First-principles data

YTlBr₄ [Cmmm] (+1.5% uniaxial strain along [001]) was studied in GGA-PBEsol (remark: without LO-TO splitting), where its highest zone-center phonon equals 194 cm⁻¹. Within GGA-PBEsol, ZrHfN₂ [P4/mmm] (on the lattice of ZrTiN2) (remark: without LO-TO splitting) is found to have a highest zone-center phonon of 604 cm⁻¹. Within SevenNet-l3i5+D3(BJ) (machine-learned potential), Al₅P₂As₂Sb [Imm2] (remark: without LO-TO splitting) is found to have a highest zone-center phonon of 414 cm⁻¹. Within PET-OMAD-S (machine-learned potential), W3TaO8 [P2/m] (remark: without LO-TO splitting) is found to have a highest zone-center phonon of 730 cm⁻¹.